Within r²SCAN ΔSCF on r²SCAN+rVV10 geometries, a surface Co atom (bonded to 9 Co, and to Zr of the adsorbate; 0.2 Å below the adsorbate-free surface's top heavy atom) beside intact adsorbed ZrCl4 on bare Co(0001) (coverage 1.19 per nm²) (remark: its lab check passed, but had no case like this; its calibration, in a metal, may not carry over; about the mean of a spin-split line) is found to have a Co 2p3/2 binding energy (referenced to the Fermi level, calibrated to one measured line) of 778.52 eV.